Simulation summary

MoTaO4 in Cmmm, no. 65
functional: r2SCAN
average molybdenum spin moment with its induced spin polarisation included: 2.79 Bohr magnetons